Calculated properties

Within r2SCAN, a Ga$_\text{Al}$ center in G-phase MnAl$_{12}$ (1-in-24 replacement) is found to have a substitution energy of 0.10 eV.

Within HSE06, the (110) surface of Fr2TeS2 [Cmc21] (12.8 Å film) is found to have a calculated energy band gap of 2.45 eV.

Within HSE03, monoclinic Ca$_2$GaAl$_2$ [C2/m, #12] is found to have a mean density of states in a window of roughly ±0.2 eV centred on E$_F$ of 0.370 states/eV per atom.

Within PBEsol, Zr substituting for La in LaY2AlC [P2/m] (1 in 6) is found to have a substitution energy of -0.70 eV.

monoclinic Zr$_2$NiCu (010) [P2$_1$/m, #11] (film thickness 6.2 Å) was studied in HSE06 (remark: doubtful: it includes the strain energy of another functional's geometry), where its surface energy γ equals 1.92 J/m^2.

monoclinic Sr$_2$AuBiO$_6$ [C2/m, #12] was studied in DSH, where its calculated widest gap in the density of states around E$_F$ equals 4.157 eV and its calculated E$_{LUMO}$ − E$_{HOMO}$ equals 4.157 eV.

A N$_\text{P}$ center (next to 3 Ga and 1 In) in rhombohedral InGa$_3$P$_2$As$_2$ [R3m, #160] (1-in-8 replacement) was studied in r2SCAN, where its cell length a equals 3.961 Å, its lattice parameter c equals 39.16 Å, its ⟨d⟩ from the doped site to its 4 NNs equals 2.158 Å and its volumetric strain based on volume per atom equals -2.838 %.

Au substituting for Pt in Nb2Mn3Pt [R-3m] (1 in 4) was studied in SevenNet-0 (machine-learned potential), where its substitution energy equals 1.75 eV.

Within HISS, P substituting for Te in ScTeSe [Cmcm] (25% P) is found to have a mean density of states in a window of roughly ±0.4 eV centred on E$_F$ of 0.084 states/eV per atom.

A Co$_\text{Ti}$ center in A15 Ti$_3$Ir [Pm$\bar{3}$n, #223] (1-in-24 replacement) was studied in PBEsol, where its substitution energy equals -0.22 eV.

Within TM, a Ti$_\text{Nb}^{0}$ center in tetragonal HfTi$_4$NbN$_6$ [P4mm, #99] (relative to the pure elements, supercell of 48 atoms) (remark: doubtful: it includes the strain energy of another functional's geometry) is found to have an E$_f$ of -1.49 eV.

Within PBEsol, the (110) surface of HfMnIr2 [Fm-3m] (4.4 Å film) is found to have a net magnetization of 0.98 μB per atom.